RPA@r2SCAN gives Cu2ZnSiO4 in C2/m a formation energy per atom of -1.69 eV/atom.
r2SCAN gives In2GaP2Sb in No. 119 (at 0.5 GPa) a volume of 26.4 Å³ per atom.
PBEsol gives RbRhO2 in No. 166 a formation energy per atom of -1.05 eV/atom.
SOGGA gives defect chalcopyrite CdGa2Te4 in I-4 (on the lattice of MgGa2Te4) a calculated direct band gap of 1.096 eV.
WC predicts that Cs2NaLiSe2 in No. 115 (remark: without LO-TO splitting) has a top zone-centre optical mode of 299 1/cm.
PBEsol predicts that MgCd2Sn in No. 123 has an electronic DOS in a window of about ±0.2 eV centered on the Fermi energy of 0.403 states/eV per atom, a Hill-averaged shear modulus G_H of 12.77 GPa, a Hill Young's modulus E_H of 35.52 GPa, a single-crystal elastic constant C11 of 80.54 GPa, a single-crystal elastic constant C12 of 40.04 GPa and a single-crystal elastic constant C13 of 42.17 GPa.
PBEsol gives CoB in Pnma (remark: without LO-TO splitting) a top zone-centre optical mode of 721 1/cm.
HISS+SOC gives Mg2CdHgTe4 in No. 82 a calculated direct band gap of 2.019 eV, a direction-averaged hole mass m_h (harmonic mean) of 0.273 mₑ, a Hill-averaged shear modulus G_H of 15.05 GPa, a Hill Young's modulus E_H of 40.23 GPa, a single-crystal elastic constant C11 of 53.06 GPa and a single-crystal elastic constant C12 of 34.65 GPa.
PET-OMAD-S (machine-learned potential) gives CsAlTe2 in No. 5 (remark: doubtful) a lowest optical-branch frequency at the BZ center (negative for an imaginary mode) of 18.49 1/cm.
LDA gives VWCu2 in Cmmm (on the lattice of VWIr2) an electronic DOS in a window of about ±0.2 eV centered on the Fermi energy of 1.088 states/eV per atom and a ⟨v_F⟩ of 2.806 10⁵ m/s.
r2SCAN+D3(BJ) predicts that MgTa2O6 in Imm2 (remark: doubtful: it includes the strain energy of another functional's geometry) has a formation energy per atom of -3.07 eV/atom.
r2SCAN+D4 predicts that In2GaAlAs4 in No. 156 has a calculated bandgap energy of 0.35 eV.
PBEsol predicts that MgHg2MnTe4 in P-4m2 (remark: not the ground state) has an electronic DOS in a window of about ±0.2 eV centered on the Fermi energy of 0.036 states/eV per atom, a spin polarization around the Fermi energy of 79.52 %, a Hill-averaged shear modulus G_H of 12.34 GPa, a Hill Young's modulus E_H of 33.65 GPa, a single-crystal elastic constant C11 of 62.75 GPa and a single-crystal elastic constant C12 of 26.77 GPa.
PBEsol gives Li3Au3HF5 in No. 8 a bulk modulus K of 68 GPa.
r2SCAN predicts that Rb6OPo2 in No. 164 has an ε_s of 8.8.
rev-vdW-DF2 gives magnesium thioaluminate in No. 166 a formation energy per atom of -1.33 eV/atom.
r2SCAN+D4 predicts that LiSr2O6I in R-3 has an ε_s of 14.6.
r2SCAN gives Zr2S in No. 194 (remark: without LO-TO splitting) a top zone-centre optical mode of 318 1/cm.
r2SCAN predicts that Ni2CuAl3 in Cmmm (at 10 GPa) has an electronic DOS in a window of about ±0.2 eV centered on the Fermi energy of 0.245 states/eV per atom.
PET-OMat-S (machine-learned potential) predicts that Li2BeSiTe4 in I-4 has a single-crystal elastic constant C44 of 22.64 GPa, a Poisson's ratio (Hill) of 0.289, a polycrystalline P-wave velocity of 3.473 km s⁻¹, a polycrystalline transverse sound velocity of 1.892 km s⁻¹ and an elastic Debye temperature θ_D of 207.2 K.
HSE06 gives Si2CGe in No. 31 (+2.4% uniaxial strain along [010]) a volume of 14.8 Å³ per atom.
vdW-DF predicts that Pb6CdTe7 in I4/mmm has a calculated bandgap energy of 0.57 eV.
PBEsol gives TiNbNi2Zn2 in No. 164 (-1% uniaxial strain along [1-100]) (remark: without LO-TO splitting) a top zone-centre optical mode of 318 1/cm.
Stillinger-Weber (force field) predicts that Hg2Zn4S3Se3 in No. 156 has a single-crystal elastic constant C44 of 25.29 GPa, a Poisson's ratio (Hill) of 0.330, a polycrystalline P-wave velocity of 4.302 km s⁻¹, a polycrystalline transverse sound velocity of 2.168 km s⁻¹ and an elastic Debye temperature θ_D of 254.4 K.